First-principles data

[r2SCAN ΔSCF on r2SCAN+rVV10 geometries] TiN(111), with a full layer of O in the places of the next N, and H on one O in three, C atom (in C7H18NSi, which has no bond to the surface; bonded to 3 H and Si; C-Si 1.85 Å; one of 2 alike) of reacted trimethyl(pyrrolidino)silane (turned into C7H18NSi (with H from the slab, with no bond to the surface)), coverage 1.08 per nm² (remark: its lab check passed, but had no case like this; an idealized termination; other products may be lower; the hole is probably overscreened in this small cell; a charge-transfer final state, so the main line may lie higher): binding energy Eb of the carbon 1s level with respect to the Fermi energy after calibration to one experimental line = 285.85 eV
[r2SCAN on r2SCAN+rVV10 geometries] hydroxylated α-cristobalite SiO2(101) (single silanols, 4.9 OH/nm²), O atom (in Cl3H3HfO4Ta; bonded to Ta and Hf; accepting an H bond from O) of the adsorbed product of the step Ta-O-H* + HfCl4 → Ta-O-HfCl3* + HCl (earlier: TaCl5 binds at O-H and loses Cl as HCl, then H2O replaces the grafted group's Cl with OH, releasing HCl (four times)), at a coverage of 0.61/nm² (remark: the product may have lower forms): ground-state Bader charge of O = -1.18 e, Bader charge on O in the core-hole state, including the charge of the hole = -0.72 e, core-hole-induced increase in the adsorbate's Bader electron count (overestimates CT) = 0.16
[r2SCAN+SOC + Boltzmann transport with a constant mean free path] As2Zr3 (Pnma), structure optimized with r2SCAN, axes chosen so that a > c > b (remark: the same calculation in r2SCAN missed its lab check; a component's sign depends on the scattering that is assumed): ordinary RH (B ∥ a, B → 0, 295 K) = 1.04 ×10⁻¹⁰ m³/C, ordinary low-field Hall coefficient RH for B ∥ b at 295 K (negative for electrons) = -18.9 ×10⁻¹⁰ m³/C, initial slope dρ_H/dB of the ordinary Hall resistivity at 295 K for B ∥ c (negative if electron-like) = 5.64 ×10⁻¹⁰ m³/C, 295 K ordinary Hall coeff. (low field, avg. over directions, − for electrons, + for holes) = -4.08 ×10⁻¹⁰ m³/C
[r2SCAN+rVV10] clean Si(001)-(2×1), reaction SiH4(g) → SiH3* + H* (dissociative adsorption) at the two atoms of one dimer (bare Ge and bare Ge), A = 2.36 nm² per surface cell (remark: not checked against measurements): adsorption energy before reaction (negative if bound) = -0.41 eV, reaction energy from separated reactants to product = -1.64 eV